Simulation summary

cubic antiperovskite Ca3GeO, N_Ge, in the growth that favours it most; r²SCAN with HSE06 band edges; ΔHf (EF = E_VBM + Eg/2) 2.88 eV
C2H8Br3CuNO (#2), (0 1 1)-oriented surface, terminated by 2 H, with 2 H and C beneath; r²SCAN+rVV10; surface energy 0.16 J/m^2
VAuAl (P4/nmm), (100) surface, ending in VAuAl over VAuAl; r2SCAN meta-GGA; site-projected magnetic moment of the outermost V atoms 2.05 Bohr magnetons
Ba2Nb15O32 (barium niobium oxide) (#148), v_Ba^0, Ba-rich; r2SCAN meta-GGA; unrelaxed defect formation energy 5.74 eV
Sr4AlTaO8 (strontium aluminum tantalum oxide) (#65), (0 1 0)-oriented surface, Sr2O2-terminated, with AlTaO4 beneath, from the bulk band edges; r2SCAN meta-GGA; ionization energy 3.86 eV
InGaZnO4 (indium gallium zinc oxide) (#10), v_In-Sn_Ga pair, an ordered alloy; PBE0 (remark: Sn_Ga–v_In(-2) can rearrange into a lower defect; Sn_Ga–v_In can rearrange into a lower defect); complex binding energy ((Sn_Ga–v_In)^2- formed from Sn_Ga^+ + v_In^3-, energy cost of separating the pair) 0.94 eV
BaP10 (barium phosphide) (#36), Se_P, site 4a at 0 0.19 0.58, in the growth that favours it most; r²SCAN with HSE06 band edges; ΔHf (EF = E_VBM + Eg/2) 0.83 eV
CaAgP (P-62m), Sr on Ag's site; HSE06 hybrid DFT; (0/+) defect level above the top of the valence band 0.15 eV; (0/+) defect level below the bottom of the conduction band 0.00 eV
Y-Mg compound Y2Mg17 (#166), (10-11)-oriented surface, terminated by a half layer of Mg, with 2 Mg, Y, 2 Mg, Mg and Mg beneath; r2SCAN meta-GGA; surface energy 0.82 J/m^2
Nb5Te4 (niobium telluride) (#87), v_Nb^0, site 8h at 0.31 0.38 0, Nb-rich; r2SCAN meta-GGA; formation energy -0.26 eV
K2GeF6 (P-3m1), interstitial F; HSE06 hybrid DFT; (0/+) defect level above the top of the valence band 1.14 eV; (0/+) defect level below the bottom of the conduction band 7.61 eV; (-/0) defect level above the top of the valence band 4.13 eV; (-/0) defect level below the bottom of the conduction band 4.61 eV
BaPt4Si4 (barium platinum silicide) (#87), (1 0 0)-oriented surface, terminated by a half layer of Ba, with 2 Si beneath; r2SCAN meta-GGA; WF 2.93 eV
K3AuO (potassium gold oxide) (#221), (1 1 0)-oriented surface, terminated by a half layer of K, with KAuO beneath, from the bulk band edges; HSE06 hybrid DFT (remark: The ionisation energy lies outside the usual range, so it may be wrong); CBM depth below vacuum 0.79 eV
BiSb3S6 (#11), (1 0 0)-oriented surface, Sb-terminated, with 2 S, Sb and S beneath; r²SCAN+rVV10; computed surface gap 0.98 eV
Pd-Au-Bi compound Pd2AuBi (#225), (1 0 0)-oriented surface, AuBi-terminated, with 2 Pd beneath; r2SCAN meta-GGA; WF 4.14 eV
AlICl6 (P21), Cl vacancy, site 2a at 0.2 0.04 0.32; DD-RSH-CAM (remark: further charges may be stable); (-/+) defect level above the top of the valence band 2.18 eV; (-/+) defect level below the bottom of the conduction band 2.83 eV
Sr5Al2As6 (strontium aluminum arsenide) (#55), (0 1 0)-oriented surface, terminated by a half layer of Sr, with Sr and As beneath; r²SCAN+rVV10; direction-averaged surface stress (tensile positive) -0.2 N/m
MnIn4SnS8 (R3m), (02-21) surface, ending in S (out of 3 S) over S, In, 2 In (out of In2Sn) and S and, on the other side, ending in Sn (out of In2Sn) over In, 2 S (out of 3 S) and Mn; r2SCAN meta-GGA; average surface energy of the two slab faces 0.32 J/m^2; isotropic part of the mean tensile surface stress 1.2 N/m
HfS2Br2 (#2); r²SCAN+rVV10; formation enthalpy -1.32 eV/atom
Cu2MgSnTe4 (copper magnesium tin telluride) (#121), (1 0 1)-oriented surface, terminated by a half layer of Mg, with Te beneath; r²SCAN+rVV10; surface energy 0.56 J/m^2
NiF3 (nickel fluoride) (#148), (01-12)-oriented surface, F-terminated, with 2 F beneath; r²SCAN+U; direction-averaged surface stress (tensile positive) 0.7 N/m
Zn0.875Mg0.125GeP2 (#122), random mixed crystal; r2SCAN meta-GGA; volume per atom 20.2 Å3/atom
Mg3Fe4V6O24 (magnesium iron vanadium oxide) (#2), (0 2 1)-oriented surface, terminated by a half layer of O, with O, O, O, O, a half layer of O and O beneath, from the bulk band edges; r²SCAN+U; CBM depth below vacuum 5.53 eV
zircon-type HfSiO4, F_O-Al_Si pair; HSE06 hybrid DFT; metastable (-/0) defect level above the top of the valence band 7.00 eV; metastable (-/0) defect level below the bottom of the conduction band 0.24 eV
Mg2TaN3 (magnesium tantalum nitride) (#12), Ta_i; DD-RSH-CAM (remark: further charges may be stable); (4+/5+) defect level above the top of the valence band 2.34 eV; (4+/5+) defect level below the bottom of the conduction band 0.06 eV; (3+/4+) defect level above the top of the valence band 2.36 eV; (3+/4+) defect level below the bottom of the conduction band 0.04 eV; (2+/3+) defect level above the top of the valence band 2.37 eV; (2+/3+) defect level below the bottom of the conduction band 0.02 eV
zinc-blende GaAs (#216), Si_As-Ga_As pair; HSE06 hybrid DFT; (0/+) defect level above the top of the valence band 0.09 eV; (0/+) defect level below the bottom of the conduction band 1.26 eV; (-/0) defect level above the top of the valence band 0.31 eV; (-/0) defect level below the bottom of the conduction band 1.04 eV; (2-/-) defect level above the top of the valence band 0.85 eV; (2-/-) defect level below the bottom of the conduction band 0.50 eV
ordered NiGe0.5Si0.5 (#31), v_Ge^0, Ge-rich; r2SCAN meta-GGA; unrelaxed defect formation energy 1.74 eV; change in net magnetisation 0.0 Bohr magnetons
CaMg2Pt (Pnma), (011) surface, ending in CaMg over Pt; r2SCAN meta-GGA; direction-averaged surface stress (tensile positive) 0.3 N/m
Sb2F13 (#2), (1 3 2)-oriented surface, terminated by F (out of Sb2F9), with a half layer of F, Sb2F8 (out of Sb2F9), a half layer of F and 2 F beneath and, on the other side, terminated by a half layer of F, with F (out of Sb2F9), 2 F, a half layer of F, Sb2F8 (out of Sb2F9) and 2 F beneath; r²SCAN+rVV10 (remark: The work function lies outside the usual range, so it may be wrong); average surface energy of the two slab faces 0.14 J/m^2; isotropic part of the mean tensile surface stress 0.0 N/m
FeNbO4 (iron niobium oxide) (#12), (1 0 0)-oriented surface, O-terminated, with Nb beneath, from the bulk band edges; HSE06 hybrid DFT; ionization energy 10.32 eV
HfKS2F (#11), F_S, site 2e at 0.66 0.25 0.37; r²SCAN with HSE06 band edges; (0/+) defect level above the top of the valence band 2.67 eV; (0/+) defect level below the bottom of the conduction band 0.08 eV
GeSb4S7 (#11), (0 0 1)-oriented surface, S-terminated, with Ge beneath, from the bulk band edges; r²SCAN+rVV10; ionization energy 5.64 eV